DFT results

hexagonal Ru (10-11) covered by tetragonal YSi2 (001), coincidence cell 4; r²SCAN+rVV10; work of separation 4.58 J/m²; shortest distance across 2.26 Å; contact potential -0.519 eV
F-43m AlAs(110) on P63mc InN(11-20); r²SCAN+rVV10 with HSE06 band edges; valence offset (film less substrate) 0.769 eV; conduction offset (film less substrate) 2.06 eV
KNbO3/CaSnO3 heterostructure grown on SrTiO3(001); a dielectric-dependent hybrid + spin-orbit coupling; hole barrier from the first layer into the second 0.681 eV; calculated first layer's gap 2.98 eV; calculated second layer's gap 5.19 eV
hexagonal Ru (0001) covered by orthorhombic TaB (010); r²SCAN+rVV10; work of separation 5.98 J/m²; shortest distance across 2.14 Å; contact potential -0.190 eV
cubic CsH (100)/cubic Ge (100) junction; r²SCAN+rVV10 with HSE06 band edges; valence offset (film less substrate) -0.793 eV; conduction offset (film less substrate) 1.76 eV
tetragonal BaWO4 (001) covered by orthorhombic BaTiO3 (100); r²SCAN+rVV10; work of separation 1.17 J/m²; shortest distance across 2.17 Å; interface dipole 0.764 eV
Pnma MgB4(100) on P-3m1 Ge2Sb2Te5(0001); r²SCAN+rVV10; work of separation 0.530 J/m²; shortest distance across 2.60 Å; interface dipole -0.329 eV
cubic PbSe (110) covered by tetragonal ZnSiAs2 (110); r²SCAN+rVV10; work of separation 0.575 J/m²; shortest distance across 2.32 Å; interface dipole 0.844 eV